Computed values

Compound & Symmetry & Case & Method & Remark & Surface energy [J/m²] & measured \\
\hline
C1 O2 W2 (10$\bar{1}$0) surface & P$\bar{6}$m2 & - & r2SCAN & perhaps lowered by a distortion & 3.00 & - \\
LaAlGe & I41md & (110) surface & PBE & - & 0.93 & - \\
BaTh2Si6 & P6/mmm & (10-12) surface & r2SCAN+rVV10 & - & 0.92 & - \\
C2 La2 Th1 (0001) surface & P$\bar{3}$m1 & - & r2SCAN+rVV10 & - & 0.55 & - \\
In1 P1 (100) surface & - & - & r2SCAN+rVV10 & - & 1.09 & In1 P1 (F-43m): surface energy = 0.86 J/m² ((110) face, fracture surface energy) \\
Au2 Ge2 Sr1 (101) surface & I4/mmm & - & PBE & - & 0.70 & - \\
rutile PbO$_2$ (210) surface & - & - & r2SCAN+rVV10 & - & 1.22 & - \\
L12 NbRu3 & Pm-3m & (111) surface & PBE & - & 2.24 & - \\